{"formula": "NaTl2LaF6", "sg": "C2/c", "xc": "r²SCAN+rVV10", "modulus of elasticity in shear [GPa]": 13, "Young's modulus of elasticity [GPa]": 34}
{"formula": "MgPbF6", "sg": "R-3", "xc": "r2SCAN", "crystallographic density Dx [g/cc]": 5.23, "energy above the convex hull of competing phases [meV per atom]": -46, "cohesive energy (E_coh) [eV atom⁻¹]": 3.98}
{"formula": "IrPdSe2", "sg": "P4_2/m", "xc": "r2SCAN", "crystallographic density Dx [g/cc]": 9.69, "energy above the convex hull of competing phases [meV per atom]": 207, "cohesive energy (E_coh) [eV atom⁻¹]": 4.21, "density of states at the Fermi level [per eV per atom]": 0.54}
{"formula": "CrLi3F6", "sg": "P2_1/c", "xc": "r²SCAN+rVV10", "crystallographic density Dx [g/cc]": 3.29, "cohesive energy (E_coh) [eV atom⁻¹]": 4.57}
{"formula": "Fe2PbNaO6", "sg": "Fm-3m", "xc": "r2SCAN", "energy of the lowest non-ferromagnetic order relative to the ferromagnetic state [meV per magnetic atom]": 72}
{"formula": "Cr4CoO10", "sg": "P4_2/mnm", "xc": "r²SCAN+U", "magnetization M [μB/atom]": 0.47}
{"formula": "SnKP", "sg": "R3m", "xc": "r²SCAN+rVV10", "crystallographic density Dx [g/cc]": 3.59, "energy above the convex hull of competing phases [meV per atom]": 8, "cohesive energy (E_coh) [eV atom⁻¹]": 3.10}
{"formula": "RuMnSr2O6", "sg": "I4/m", "xc": "r²SCAN+U", "crystallographic density Dx [g/cc]": 5.91, "energy above the convex hull of competing phases [meV per atom]": -20, "density of states at the Fermi level [per eV per atom]": 0.07}
{"formula": "alpha-manganese(II) sulfate", "xc": "r²SCAN+rVV10", "calculated direct band gap [eV]": 3.70}
{"formula": "orthorhombic calcium zirconate", "sg": "Pnma", "xc": "r2SCAN", "modulus of elasticity in shear [GPa]": 94, "Young's modulus of elasticity [GPa]": 236, "lab value": "Young's modulus = 180 GPa (ceramic)"}
{"formula": "Sn2InLi", "sg": "P4_2/ncm", "xc": "HSE06", "calculated band-gap energy [eV]": 0.00}
{"formula": "RhIn2Na3S6", "sg": "C2/m", "xc": "r²SCANh", "magnetization M [μB/atom]": 0.00}
{"formula": "Rh5FeSc2B2", "sg": "P4/mbm", "xc": "r2SCAN", "crystallographic density Dx [g/cc]": 8.65, "energy above the convex hull of competing phases [meV per atom]": -52, "cohesive energy (E_coh) [eV atom⁻¹]": 6.04, "density of states at the Fermi level [per eV per atom]": 0.27}
{"formula": "KAu4Sn2", "sg": "I-4c2", "xc": "r2SCAN", "E_f [eV atom⁻¹]": -0.23}
{"formula": "MoCr2RbO8", "sg": "P3m1", "xc": "r2SCAN", "V/N [A^3/atom]": 16.6}
{"formula": "thorium diselenide (ThSe2)", "sg": "Pnma", "xc": "HSE06", "calculated band-gap energy [eV]": 1.13}
{"formula": "KBH3", "sg": "R-3m", "xc": "HSE06", "calculated band-gap energy [eV]": 5.31}
{"formula": "Pt3V2", "sg": "C2/m", "xc": "r²SCAN+D4", "E_f [eV atom⁻¹]": -0.59}
{"formula": "KInSn2S6", "sg": "C2/m", "xc": "r2SCAN", "r2SCAN starting-point direct band gap [eV]": 2.15}
{"formula": "HfHgF6", "sg": "R-3", "xc": "HSE06", "calculated direct band gap [eV]": 6.26}
{"formula": "terbium vanadate (TbVO4)", "sg": "I4_1/amd", "xc": "r2SCAN", "crystallographic density Dx [g/cc]": 5.65, "energy above the convex hull of competing phases [meV per atom]": -211}
{"formula": "VP2O7", "sg": "C2/c", "xc": "PBEsol", "magnitude of the largest tight-binding hopping matrix element of the frontier d bands [eV]": 0.044, "energy spread of the frontier d-orbital levels [eV]": 0.00, "bandwidth of the frontier d states [eV]": 0.23, "dimension of the network formed by the dominant hoppings tij": 1}
{"formula": "Ir7CoRe2", "sg": "P4/nmm", "xc": "r2SCAN", "V/N [A^3/atom]": 14.0}
{"formula": "LiPdO2", "sg": "C2/m", "xc": "r2SCAN", "V/N [A^3/atom]": 9.9}